Computed values

| Crystal | Space group | Case | Theory | Result |
|---|---|---|---|---|
| Ga2Si2O7 | C2/m | - | DD-r2SCANH with spin-orbit coupling | bandgap difference (lowest direct − fundamental, DD-r2SCANH) 0.00 eV |
| orthorhombic BaHgGeTe$_{4}$ (311) surface | Ama2, No. 40 | - | r²SCAN | surface energy γ 0.28 J/m2 |
| Hg2ZnTe3 | Cc | (33-1) surface | r2SCAN+rVV10 | surface energy γ 0.31 J/m2 |
| monoclinic Pb$_{2}$Ti$_{3}$O$_{8}$ | C2/m, No. 12 | Cu substitutional on Pb | r2SCAN+rVV10, against HSE06's band edges | donor ionization energy 2.52 eV; acceptor level above the VBM 0.96 eV; deepest defect level measured from the nearest band edge 0.96 eV |